First-principles data

PBE gives the (11-20) surface of NbSiC2 (space group R3m) (4.8 Å film) a γ_surf of 1.74 J/m2.
RPBE predicts that zinc-blende InBi (110) (9.7 Å film) has an electron affinity (EA) of 3.85 eV.
r2SCAN predicts that cubic Li-Lu-Pt compound LiLu2Pt (space group Fm-3m, no. 225) has a calculated VBM–CBM gap of 0.00 eV.
HSEsol predicts that a free-standing 2D crystal of CdCl2-type MnCl2 (2 layers) (remark: not the ground state) has a largest atomic spin magnetic moment of 4.554 μ_B.